DFT results

Crystal & Space group & Method & ΔE$_f$ [eV atom⁻¹] \\
\hline
Sc$_2$Pd$_8$Au & C2/m & r2SCAN meta-GGA & -0.58 \\
Ti$_4$CoIn$_3$ & P4/mmm & r2SCAN meta-GGA & -0.25 \\
CdMn$_2$TiO$_6$ & R3 & r2SCAN+U & -2.26 \\
MoFe2 Laves phase & P63/mmc & r2SCAN meta-GGA & 0.14 \\